Calculated properties

## Sc6Bi2PS3 [C2/m]
LDA results
formation energy per atom: -1.51 eV per atom

## Zr-Ni-Cd-Al compound ZrNiCdAl [P-6m2]
r2SCAN+rVV10 results
formation energy per atom: -0.26 eV per atom

## ordered Ba0.5Ca0.5Cu2In [Pmm2]
AM05 results
remark: doubtful: it includes the strain energy of another functional's geometry
formation energy per atom: -0.12 eV per atom

## In2Ga2PSbAsN [Pm]
GGA-PBEsol results
formation energy per atom: -0.04 eV per atom